First-principles data

Compound & Space group & Case & Theory & Remark & Result \\
\hline
orthorhombic ordered AlAs$_{0.875}$Sb$_{0.125}$ & Pmm2 & - & MS2 & doubtful & directional harmonic mean hole mass ⟨1/m$_{h}$*⟩⁻¹ 0.314 m_e \\
Li2S & Fm-3m & on the lattice of Li2Se & DFT-PBEsol & - & calculated minimum direct band gap 3.506 eV \\
hexagonal tin carbide & P6$_{3}$mc & -0.8% uniaxial strain along [1-100] & PET-MAD-S 1.6 (machine-learned potential) & - & cell volume per atom 16 Å^3/atom \\
rhombohedral AlGa$_{4}$P$_{2}$Sb$_{3}$ & R3m & - & DFT (LDA) & - & D$_{calc}$ 4.944 g/cm^3; average distance from each atom to its closest neighbor 2.458 Å; cell length a 4.111 Å; lattice parameter c 50.47 Å; average Sb-site bond length (4 nearest neighbors) 2.581 Å \\